Q: What does PBEsol give for CoAg2Cu2 [I4/mmm, no. 139]?
A: The magnetic moment per atom is 0.30 μB/atom.

Task: estimate the LDA result for Ti2FeIr [Fm-3m, no. 225].
Answer: magnetic moment per atom 0.18 μB/atom

Q: What does HSE06 give for a (100) film of CaNi2Ga2 (about 8 Å thick, with Eu for the outermost Ca)?
A: The magnetic moment per atom is 0.75 μB/atom.

Task: estimate the PBEsol+SOC result for Ta2VFe3 (10-10) [P63/mmc, no. 194] (4.2 Å film) (remark: doubtful).
Answer: magnetic moment per atom 0.80 μB/atom

Task: estimate the BLYP result for PuIn (101) [P4/mmm, no. 123] (10.5 Å film).
Answer: magnetic moment per atom 2.86 μB/atom

Q: What does r2SCAN give for the (11-20) surface of FeCo2Ni2 [R3m] (4.9 Å film)?
A: The magnetic moment per atom is 1.69 μB/atom.

Q: What does PBEsol give for the (100) surface of Fe4ZnGa [C2/m] (10.5 Å film)?
A: The magnetic moment per atom is 1.57 μB/atom.

Task: estimate the PBEsol result for the (0001) surface of CaIrO3 [R-3] (19.4 Å film).
Answer: magnetic moment per atom 0.19 μB/atom

Q: What does HSE06 give for ordered MnAs0.5Sb0.5 (11-20) [P-6m2, no. 187] (3.7 Å film)?
A: The magnetic moment per atom is 2.00 μB/atom.

Task: estimate the PBEsol result for CaRuO3 (11-20) [R-3c, no. 167] (11.0 Å film).
Answer: magnetic moment per atom 0.06 μB/atom

Task: estimate the GAM result for RuNi2Cu (11-20) [R3m, no. 160] (7.7 Å film) (remark: doubtful).
Answer: magnetic moment per atom 0.61 μB/atom

Q: What does AM05 give for In2MnZr2S6 (010) [C2/m, no. 12] (16.3 Å film) (remark: not the ground state)?
A: The magnetic moment per atom is 0.45 μB/atom.